Formula  System  Functional  Largest F–S–F bond angle [degrees]
gaseous SF5Cl⁺  doublet, cation of: chloropentafluorosulfur  ωB97X-D3(BJ)  165